Calculations on a neutral Zr antisite on the Hf site (ZrHf) in Hf2ZrPd9 in P4/mmm (calculated in a cell of 24 atoms) with hybrid DFT (HSE06) (remark: doubtful: the average over energy may be far from the value at the Fermi level itself, and can even change the other way) yield a mean density of states in a window of roughly ±0.4 eV centred on EF of 0.419 states/eV per atom.
With HSE12s+SOC, we obtain for PtNi12Sb3 in P4/mmm a mean density of states in a window of roughly ±0.4 eV centred on EF of 0.541 states/eV per atom.
With DFT (LDA), we obtain for the VMo3Ga2C2 (11-20) surface in P3m1 (4.5 Å thick layer) a work function φ of 4.4 eV.
Calculations on the CoNi2Te2 (010) surface in Ibam (15.5 Å thick layer) with DFT (r2SCAN) yield a mean NN distance of 2.475 Å, a film thickness measured between the outermost atomic centers of 13.61 Å and a min. internuclear distance of 2.455 Å.
Calculations on the MgCoO3 (0001) surface in R-3 (4.5 Å thick layer) with DFT (r2SCAN) (remark: doubtful) yield a work function φ of 3.6 eV.
Calculations on In substituting for Si (InSi) (site 5 of 5) in triclinic CaSi2O5 (1 in every 8 substituted) with SCAN+rVV10 (remark: doubtful: it includes the strain energy of another functional's geometry) yield a substitutional energy of 7.1 eV.
With WC, we obtain for Sc5SnSe4 in I4/m a mean density of states in a window of roughly ±0.4 eV centred on EF of 0.538 states/eV per atom.
Calculations on Y2Fe3Al in P63/mmc with DFT (PBEsol) yield a lattice constant a of 5.148 Å and a c-axis length of 8.335 Å.
Calculations on Sb substituting for Se (SbSe) in Ni3Se4O10Cl2 in C2/m (1 in every 8 substituted) with DFT (r2SCAN) (remark: not the ground state) yield a substitutional energy of -0.3 eV.
Calculations on the (10-10) surface of La3Sb2S in P-3m1 (11.5 Å film) with DFT (PBEsol) yield a specific surface energy of 1.3 J/m².
Calculations on Cu2HgSiSeTe3 in Cm with HSEsol yield a computed Eg^dir of 0.705 eV.
Calculations on an atomically thin sheet of NbMoSe3Te in Pmn21 (1L) with vdW-DF-cx (remark: doubtful: it includes the strain energy of another functional's geometry) yield a formation energy of -0.5 eV atom⁻¹.
Calculations on a thin (10-10)-oriented layer of TiCr2 (approximately 8 Å thick) with hybrid DFT (HSE06) yield a computed band gap of 0.0 eV.
With OFR2, we obtain for the neutral Te vacancy (VTe) (site 3 of 4) in Hf3SSeTe4 in P3m1 (calculated in a cell of 36 atoms) a mean density of states in a window of roughly ±0.4 eV centred on EF of 0.292 states/eV per atom.
Calculations on a neutral Sc vacancy in LaY2ScIn4 in R-3m (32-atom cell) with hybrid DFT (HSE06) yield a mean density of states in a window of roughly ±0.4 eV centred on EF of 0.498 states/eV per atom.
With optB88-vdW, we obtain for the (010) surface of GaAlB2P4 in Cm (3.5 Å film) (remark: doubtful: it includes the strain energy of another functional's geometry) a specific surface energy of 0.8 J/m².
With DFT (r2SCAN), we obtain for the BaI2O6 (110) surface in C2/c (12.3 Å thick layer) a computed band gap of 4.2 eV.
Calculations on the Fe3Al2B2 (110) surface in Cmmm (5.7 Å thick layer) with DFT (r2SCAN) (remark: doubtful) yield a work function φ of 4.5 eV.
Calculations on the 2H-AgAlO2 (10-10) surface (5.0 Å thick layer) with DFT (PBEsol) yield an E_vac − E_CBM of 3.9 eV.
Calculations on Al substituting for Pt in MgPt2Zn2Ga2 in R-3m (1 in 8) with SevenNet-l3i5 (machine-learned potential) yield a substitutional energy of 1.7 eV.
Calculations on the Sc2AsTe (11-20) surface in P63/mmc (7.8 Å thick layer) with hybrid DFT (HSE06) yield a computed band gap of 0.0 eV.
Calculations on Ge substituting for C (GeC) in alpha-Ta2C in P-3m1 (1 in every 9 substituted) with DFT (r2SCAN) yield a lattice constant a of 3.154 Å, a c-axis length of 4.988 Å, an average distance from the dopant site to its 6 nearest neighbors of 2.381 Å and a relative change in volume per atom of 3.796 %.
Calculations on the double perovskite La2ZnIrO6 (010) surface (11.5 Å thick layer) with DFT (PBEsol) yield a work function φ of 4.6 eV.
Calculations on the (101) surface of CoIn2 in I4/mcm (6.3 Å film) with hybrid DFT (HSE06) (remark: doubtful) yield a work function φ of 4.0 eV.
Calculations on Zn substituting for Hg (ZnHg) in HgGeF6 in R-3 (1 in every 4 substituted) with DFT (r2SCAN) yield a substitutional energy of -2.7 eV.
With HISS+SOC, we obtain for a sheet of MgPb2I6 in C2/m (3 layers) a computed Eg^dir of 2.811 eV.
Calculations on Bi substituting for Sn (site 3 of 5) in SiSn in C2 (1 in 15) with r2SCAN-L (remark: doubtful: it includes the strain energy of another functional's geometry) yield a substitutional energy of 0.9 eV.
With DFT (PBEsol), we obtain for the CaHSBr (11-20) surface in P63mc (4.3 Å thick layer) a specific surface energy of 0.3 J/m².
With MACE-MPA-0 (machine-learned potential), we obtain for a neutral As antisite on the P site (AsP) (site 4 of 5) in In3Al3P5As in Pmm2 (supercell size: 24 atoms, reference: pure elements) an energy of formation of 0.2 eV.
Calculations on Cl substituting for Te (ClTe) in Cu2HgSnTe4 in I-42m (1 in every 16 substituted) with r2SCAN+D3(BJ) yield a substitutional energy of -0.4 eV.
Calculations on Si substituting for Cu (SiCu) in orthorhombic SrCuO2 (1 in every 8 substituted) with DFT (r2SCAN) yield a mean density of states in a window of roughly ±0.4 eV centred on EF of 0.174 states/eV per atom.
With PET-OMat-S+D3(BJ) (machine-learned potential), we obtain for Sn2PtS6 in R-3 (remark: doubtful: it relaxed to a cell whose proportions differ from the given one's by over 8%) a volume per atom of 21 Å^3/atom.